Simulation summary

| Crystal | Space group | Case | Method | Computed energy gap between occupied and unoccupied states [eV] |
|---|---|---|---|---|
| Al$_8$PAs$_3$Sb$_4$ | No. 6 | neutral Sb vacancy (site 4 of 4), 32-atom supercell | PBEsol | 0.000 |